Calculated properties

[PBEsol (partly with r2SCAN force constants) + T-matrix and Boltzmann transport] 3C-silicon carbide, Bi atom occupying a C lattice site (BiC), charge state +1, free-carrier scattering neglected (remark: the same calculation in r2SCAN missed its lab check on dopants that give free carriers; the defect's scattering is probably a little low; rough, as it's largely extrapolated to long waves): phononic thermal conductivity at 300 K with 1 × 10²¹ defects per cubic centimetre = 34.9 W/m·K